DFT results

## Ca2MnNb2O8 (C2/c)
r2SCAN+U shifted to the HSE06 gap results
n(0): 2.08
high-frequency dielectric constant: 4.33
n at 589 nm: 2.14
long-wavelength refractive-index anisotropy: 0.063
Δn(589 nm): 0.072
Vd: 25

## C6H5NO2S3 (#14)
r2SCAN+rVV10 shifted to the HSE06 gap results
n(0): 1.90
high-frequency dielectric constant: 3.60
n at 589 nm: 1.95
long-wavelength refractive-index anisotropy: 0.315
Δn(589 nm): 0.348
Vd: 20

## PrLuO3 perovskite
r2SCAN shifted to the HSE06 gap results
n(0): 2.01
high-frequency dielectric constant: 4.03
n at 589 nm: 2.04
long-wavelength refractive-index anisotropy: 0.058
Δn(589 nm): 0.063
Vd: 43

## PaI4 (#15)
r2SCAN+rVV10 shifted to the HSE06 gap results
n(0): 2.02
high-frequency dielectric constant: 4.07
n at 589 nm: 2.08
long-wavelength refractive-index anisotropy: 0.061
Δn(589 nm): 0.070
Vd: 21

## perovskite KVF3
r2SCAN+U shifted to the HSE06 gap results
n(0): 1.50
high-frequency dielectric constant: 2.26
n at 589 nm: 1.52
Vd: 66
photon energy hν at the 1 per micron onset of direct absorption: 5.77 eV
calculated absorption threshold measured from the band-gap energy: 2.08 eV

## CsTeSe3 (#14)
r2SCAN+rVV10 shifted to the HSE06 gap results
n(0): 2.96
high-frequency dielectric constant: 8.75
n at 589 nm: 3.71
long-wavelength refractive-index anisotropy: 0.634
Δn(589 nm): 1.074
photon energy hν at the 1 per micron onset of direct absorption: 1.71 eV

## CaFe4Si6 (#121)
r2SCAN shifted to the HSE06 gap results
n(0): 5.77
high-frequency dielectric constant: 33.2
n at 589 nm: 4.09
long-wavelength refractive-index anisotropy: 0.693
Δn(589 nm): 0.606
photon energy hν at the 1 per micron onset of direct absorption: 0.27 eV

## Rb2Fe2Br7 (#1)
r2SCAN+U+rVV10 shifted to the HSE06 gap results
n(0): 1.83
high-frequency dielectric constant: 3.35
n at 589 nm: 2.00
long-wavelength refractive-index anisotropy: 0.043
Δn(589 nm): 0.170
photon energy hν at the 1 per micron onset of direct absorption: 2.24 eV

## RbGdSe4 (#125)
r2SCAN+rVV10 shifted to the HSE06 gap results
n(0): 2.59
high-frequency dielectric constant: 6.73
n at 589 nm: 2.92
long-wavelength refractive-index anisotropy: 0.541
Δn(589 nm): 0.798
photon energy hν at the 1 per micron onset of direct absorption: 2.25 eV

## Ra2Pt3O8 (#12)
r2SCAN shifted to the HSE06 gap results
n(0): 2.26
high-frequency dielectric constant: 5.10
n at 589 nm: 2.38
long-wavelength refractive-index anisotropy: 0.196
Δn(589 nm): 0.225
photon energy hν at the 1 per micron onset of direct absorption: 2.48 eV

## Ag2GeSeS2 (#36)
r2SCAN shifted to the HSE06 gap results
n(0): 2.70
high-frequency dielectric constant: 7.29
n at 589 nm: 3.06
long-wavelength refractive-index anisotropy: 0.177
Δn(589 nm): 0.173
photon energy hν at the 1 per micron onset of direct absorption: 1.51 eV

## KFeRhSe3 (P-1)
r2SCAN shifted to the HSE06 gap results
n(0): 3.02
high-frequency dielectric constant: 9.12
n at 589 nm: 2.96
long-wavelength refractive-index anisotropy: 0.808
Δn(589 nm): 0.729
photon energy hν at the 1 per micron onset of direct absorption: 1.61 eV

## C10H14N8O5 (#59)
r2SCAN+rVV10 shifted to the HSE06 gap results
n(0): 1.68
high-frequency dielectric constant: 2.83
n at 589 nm: 1.70
long-wavelength refractive-index anisotropy: 0.082
Δn(589 nm): 0.086
Vd: 56

## RbLi3Np2S6 (#12)
r2SCAN+rVV10 shifted to the HSE06 gap results
n(0): 2.25
high-frequency dielectric constant: 5.07
n at 589 nm: 2.51
long-wavelength refractive-index anisotropy: 0.215
Δn(589 nm): 0.507
photon energy hν at the 1 per micron onset of direct absorption: 2.18 eV

## Zn3SeS2 (#9)
r2SCAN shifted to the HSE06 gap results
n(0): 2.35
high-frequency dielectric constant: 5.51
n at 589 nm: 2.46
long-wavelength refractive-index anisotropy: 0.000
Δn(589 nm): 0.001
Vd: 16

## RaSr2MgSi2O8 (#164)
r2SCAN shifted to the HSE06 gap results
n(0): 1.75
high-frequency dielectric constant: 3.07
n at 589 nm: 1.77
long-wavelength refractive-index anisotropy: 0.031
Δn(589 nm): 0.032
Vd: 63

## Ba2PmMoO6 (#12)
r2SCAN+U shifted to the HSE06 gap results
n(0): 2.21
high-frequency dielectric constant: 4.86
n at 589 nm: 2.28
long-wavelength refractive-index anisotropy: 0.053
Δn(589 nm): 0.053
photon energy hν at the 1 per micron onset of direct absorption: 3.06 eV

## CmCoH6 (#166)
r2SCAN shifted to the HSE06 gap results
n(0): 2.63
high-frequency dielectric constant: 6.93
n at 589 nm: 2.84
long-wavelength refractive-index anisotropy: 0.076
Δn(589 nm): 0.120
photon energy hν at the 1 per micron onset of direct absorption: 2.87 eV

## La2MgPdO6 (#14)
r2SCAN shifted to the HSE06 gap results
n(0): 2.27
high-frequency dielectric constant: 5.15
n at 589 nm: 2.36
long-wavelength refractive-index anisotropy: 0.026
Δn(589 nm): 0.030
Vd: 18

## perovskite GdTiO3
r2SCAN+U shifted to the HSE06 gap results
n(0): 2.29
high-frequency dielectric constant: 5.25
n at 589 nm: 2.58
long-wavelength refractive-index anisotropy: 0.090
Δn(589 nm): 0.278
photon energy hν at the 1 per micron onset of direct absorption: 2.31 eV

## Rb3PbF7 (#8)
r2SCAN shifted to the HSE06 gap results
n(0): 1.47
high-frequency dielectric constant: 2.16
n at 589 nm: 1.48
long-wavelength refractive-index anisotropy: 0.016
Δn(589 nm): 0.019
Vd: 53

## CsAlGeSe3 (Cmcm)
r2SCAN+rVV10 shifted to the HSE06 gap results
n(0): 2.78
high-frequency dielectric constant: 7.76
n at 589 nm: 2.87
long-wavelength refractive-index anisotropy: 0.687
Δn(589 nm): 0.652
photon energy hν at the 1 per micron onset of direct absorption: 1.48 eV

## ScPaTiO6 (#163)
r2SCAN shifted to the HSE06 gap results
n(0): 2.18
high-frequency dielectric constant: 4.77
n at 589 nm: 2.25
long-wavelength refractive-index anisotropy: 0.039
Δn(589 nm): 0.040
Vd: 25

## Cs4AlSbCl12 (P4/mmm)
r2SCAN+rVV10 shifted to the HSE06 gap results
n(0): 1.77
high-frequency dielectric constant: 3.13
n at 589 nm: 1.91
long-wavelength refractive-index anisotropy: 0.016
Δn(589 nm): 0.002
photon energy hν at the 1 per micron onset of direct absorption: 2.11 eV